With an optimally tuned hybrid (PBE-based, with a spin-orbit correction), we obtain for orthorhombic Cs2GeICl3 [Pnma] a computed band gap indirectness (E_dir − E_g) from the optimally tuned hybrid of 0.00 eV.